Calculated properties

Q: What does r²SCAN give for LaCd₂SbO₆ (P2₁, #4)?
A: The net moment is 0.00 μB per atom.

Q: What does r2SCAN, from the optical spectrum give for Sc₂PbC MAX phase?
A: The plasma energy of the free electrons is 4.59 eV.